| compound | symmetry | case | theory | remark | result |
|---|---|---|---|---|---|
| beta-Si$_{3}$N$_{4}$ | No. 176 | complex of carbon on the silicon site and aluminum on the silicon site, charge 0, spin 1/2, about C1 symmetry, nucleus: C with 3 N at 1.35 to 1.41 Å, part of the defect, 2.58 Å from the atom with the most spin | r2SCAN on HSE06 geometries | in a test radical the isotropic part was over 25% off the all-electron value | A$_{iso}$(¹³C) 0.20 MHz; axial component b of the carbon-13 hyperfine tensor (A∥ = a + 2b) 0.75 MHz |
| C | Fd-3m | vacancy of C next to interstitial H, charge 0, spin 3/2, about C3v symmetry, nucleus: C with 4 C at 1.54 Å, 2.52 Å from the atom with the most spin, mean of 3 alike, the lower in isotropic coupling's size of 2 such | r2SCAN on HSE06 geometries | a state with opposed spins is lower; not HSE06's ground state; in a test radical the isotropic part was over 25% off the all-electron value | A$_{iso}$(¹³C) 4.41 MHz; axial component b of the carbon-13 hyperfine tensor (A∥ = a + 2b) -0.39 MHz |
| monoclinic HfO2 | P21/c | C on O's site next to Si on Hf's site, charge +1, spin 1/2, on the O site with 4 Hf at a mean 2.20 Å, about C1 symmetry, nucleus: C with 1 O at 1.44 Å, 1 Si at 1.85 Å and 2 Hf at 2.37 to 2.75 Å, part of the defect and with the most spin | DFT-HSE06 | this charge is never the stable one | A$_{iso}$(¹³C) 102 MHz; axial component b of the carbon-13 hyperfine tensor (A∥ = a + 2b) 69.0 MHz; spin density integrated over the atom's Voronoi cell 0.734 electrons; site-projected net spin of s character (PAW sphere) 0.027 electrons; l = 1 component of the spin population in the atom's PAW sphere 0.370 electrons |
| A-type La$_{2}$O$_{3}$ | - | carbon on the lanthanum site, charge +3, spin 1, about C1 symmetry, nucleus: C with 3 O at 1.28 to 1.31 Å and 2 La at 3.10 to 3.21 Å, part of the defect, 3.82 Å from the atom with the most spin | DD-PBE0 on HSE06 geometries | a lower, rearranged state exists; not fully relaxed | A$_{iso}$(¹³C) -1.76 MHz; axial component b of the carbon-13 hyperfine tensor (A∥ = a + 2b) 0.34 MHz; spin density integrated over the atom's Voronoi cell -0.002 electrons |
| 4H-SiC | No. 186 | complex of a nitrogen interstitial and phosphorus on the silicon site, 4H polytype, charge +1, spin 1/2, on the quasi-cubic site of Si, about C1 symmetry, nucleus: C with 4 Si at 1.86 to 1.88 Å, 2.83 Å from the atom with the most spin, mean of 2 alike | r2SCAN on HSE06 geometries | in a test radical the isotropic part was over 25% off the all-electron value | A$_{iso}$(¹³C) 14.4 MHz; axial component b of the carbon-13 hyperfine tensor (A∥ = a + 2b) 2.66 MHz |
| monoclinic ZrO2 | P21/c | C on O's site, charge +3, spin 1/2, on the O site with 3 Zr at a mean 2.09 Å, about C1 symmetry, nucleus: C with 2 O at 1.38 to 1.39 Å and 3 Zr at 2.33 to 2.64 Å, part of the defect and with the most spin | DD-PBE0 on HSE06 geometries | - | A$_{iso}$(¹³C) 84.9 MHz; axial component b of the carbon-13 hyperfine tensor (A∥ = a + 2b) 55.3 MHz; spin density integrated over the atom's Voronoi cell 0.509 electrons |
| α-quartz SiO$_{2}$ | No. 154 | complex of carbon on the silicon site and carbon on the silicon site, charge +1, spin 1/2, about C1 symmetry, nucleus: C with 3 O at 1.27 to 1.28 Å, part of the defect, 3.99 Å from the atom with the most spin | DFT-HSE06 | - | A$_{iso}$(¹³C) 0.00 MHz; axial component b of the carbon-13 hyperfine tensor (A∥ = a + 2b) 0.29 MHz; spin density integrated over the atom's Voronoi cell 0.000 electrons |
| sapphire (Al$_{2}$O$_{3}$) | - | carbon interstitial, charge +3, spin 1/2, about C1 symmetry, nucleus: C with 3 O at 1.36 to 1.38 Å and 1 Al at 2.24 Å, part of the defect and with the most spin | r2SCAN on HSE06 geometries | a lower, rearranged state exists; in a test radical the isotropic part was over 25% off the all-electron value | A$_{iso}$(¹³C) 648 MHz; axial component b of the carbon-13 hyperfine tensor (A∥ = a + 2b) 75.4 MHz |
| beta-Ga2O3 | C2/m | C on O's site next to a vacancy of O, charge +1, spin 1/2, on the O site with 3 Ga at a mean 1.91 Å and the O site with 4 Ga at a mean 2.01 Å, about Cs symmetry, nucleus: C with 3 Ga at 1.91 to 1.94 Å, part of the defect and with the most spin | r2SCAN on HSE06 geometries | this charge is never the stable one; in a test radical the isotropic part was over 25% off the all-electron value | A$_{iso}$(¹³C) 192 MHz; axial component b of the carbon-13 hyperfine tensor (A∥ = a + 2b) 70.5 MHz |